* α-cristobalite SiO2(101) with 4.9 single silanols per nm², band of the scissor of CH2 bonded to two C (mixed with the bend of CH bonded to two C and Ir; C-C stretch of CH bonded to two C and Ir; 3 modes per cell) at the reacting site after the step O-H* + Ir(MeCp)(chd) → O-Ir(chd)* + MeCpH (chd = 1,3-cyclohexadiene), 1.6 nm² cell: r²SCAN+rVV10 (remark: such values missed their lab check in r2SCAN+rVV10; the product may have lower forms) harmonic band position averaged over modes with intensities as weights 1464 cm^-1, harmonic frequency of the deuterated isotopologue (D replacing H) 1159 cm^-1